Computed values

With a mean-field microkinetic model on r²SCAN+rVV10//rev-vdW-DF2 (worse than guessing on published processes), we obtain for thermal ALD of ZrSi2 on Si-terminated ZrSi2(021) (axes c < a < b) from Zr(N(CH3)2)4, then Si3H8 (doses: 10 Pa for 2 s then 100 Pa for 10 s, with 5 s purges) (remark: this model missed its lab check; growth from the precursor alone may be false; the model has no sink for the precursor's carbon, so any that stays limits growth; unlimited, CVD-like growth from an endless supply of gas, with solid C favoured; the precursor alone deposits more if its residues can form a compound; not yet steady) a net Si growth per cycle (400 °C) of 0.56 atoms/nm² and a net Zr growth per cycle (400 °C) of 0.28 atoms/nm².